Within SevenNet-0 (machine-learned potential), orthorhombic TiSiC2 in No. 26 is found to have a lowest optical phonon at the zone centre (negative if imaginary) of 124.1 cm⁻¹.